First-principles data

formula & space group & functional & volume [Å³ per atom] \\
\hline
RhRu & R-3m, No. 166 & SCAN & 13.3 \\